DFT results

- VCr (No. 74): DFT (r2SCAN) average atomic basin volume of vanadium from Bader analysis 11.6 Å3, average atomic basin volume of chromium from Bader analysis 13.6 Å3
- YHfPd$_4$Al$_2$ (No. 187): DFT (r2SCAN) average atomic basin volume of yttrium from Bader analysis 15.0 Å3, average atomic basin volume of hafnium from Bader analysis 14.1 Å3, average atomic basin volume of palladium from Bader analysis 23.7 Å3, average atomic basin volume of aluminum from Bader analysis 9.2 Å3
- ScSe2 (C2/m): DFT (r2SCAN) average atomic basin volume of scandium from Bader analysis 10.9 Å3, average atomic basin volume of selenium from Bader analysis 31.3 Å3
- Ba$_3$AgBi$_2$O$_9$ (No. 164): DFT (r2SCAN) average atomic basin volume of silver from Bader analysis 12.5 Å3, average atomic basin volume of barium from Bader analysis 23.4 Å3, average atomic basin volume of bismuth from Bader analysis 12.8 Å3, average atomic basin volume of oxygen from Bader analysis 13.8 Å3
- Ag2SnTe2 (Pm): r2SCAN+rVV10 average atomic basin volume of silver from Bader analysis 21.2 Å3, average atomic basin volume of tin from Bader analysis 27.7 Å3, average atomic basin volume of tellurium from Bader analysis 34.4 Å3
- Hf$_2$Fe$_2$Si$_2$C (No. 12): DFT (r2SCAN) average atomic basin volume of hafnium from Bader analysis 13.1 Å3, average atomic basin volume of iron from Bader analysis 12.0 Å3, average atomic basin volume of silicon from Bader analysis 15.6 Å3, average atomic basin volume of carbon from Bader analysis 11.2 Å3
- Bi$_3$ScO$_6$ (No. 14): DFT (r2SCAN) average atomic basin volume of bismuth from Bader analysis 17.9 Å3, average atomic basin volume of scandium from Bader analysis 8.5 Å3, average atomic basin volume of oxygen from Bader analysis 14.0 Å3
- Y$_4$Sn$_2$Sb (No. 122): DFT (r2SCAN) average atomic basin volume of yttrium from Bader analysis 18.2 Å3, average atomic basin volume of tin from Bader analysis 42.3 Å3, average atomic basin volume of antimony from Bader analysis 41.7 Å3